Simulation summary

With r2SCAN+rVV10, we obtain for an inhibitor layer of (dimethylamino)trimethylsilane (bound by SiMe3(NMe2) + H* → SiC3H9* + C2H7N) on a-Al$_{2}$O$_{3}$ with a surface OH coverage of 7.2 per nm² (1.11 nm² slab cell, inhibitor loading 0.9 molecules/nm²) (remark: one patch of a glass that a learned potential made; the slab has a lower form) a vdW surface coverage fraction of 0.26, a diameter of the largest gap in the layer of 8.4 Å and an average adsorbate height above the surface (to the top atom of each molecule) of 3.8 Å.

Calculations on a full inhibitor layer of butylamine (bound by BuNH2 + OH* → C4H10N* + H2O) on methylated amorphous SiO$_{2}$ with 2.8 Si-CH$_{3}$/nm² and 1.4 OH/nm² (model of SiOCH) (1.45 nm² slab cell, inhibitor loading 0.7 molecules/nm²) with r2SCAN+rVV10 (remark: another form might fill its gaps; one patch of a glass that a learned potential made; the slab may have a lower form; this layer may not form) yield a vdW surface coverage fraction of 0.22, a diameter of the largest gap in the layer of 9.0 Å and an average adsorbate height above the surface (to the top atom of each molecule) of 0.9 Å.

With r2SCAN+rVV10, we obtain for an inhibitor layer of (dimethylamino)trimethylsilane (bound by SiMe3(NMe2) → SiC5H14N* + ½ H2) on Cu (100), bare (1.01 nm² slab cell, inhibitor loading 1.0 molecules/nm²) a vdW surface coverage fraction of 0.42, a diameter of the largest gap in the layer of 6.2 Å and an average adsorbate height above the surface (to the top atom of each molecule) of 5.4 Å.

Calculations on an inhibitor layer of diethyl disulfide (bound by Et2S2 → 2 C2H5S*) on bare TiN(100) slab (1.78 nm² slab cell, inhibitor loading 0.6 molecules/nm²) with r2SCAN+rVV10 yield a vdW surface coverage fraction of 0.25, a diameter of the largest gap in the layer of 9.1 Å and an average adsorbate height above the surface (to the top atom of each molecule) of 4.6 Å.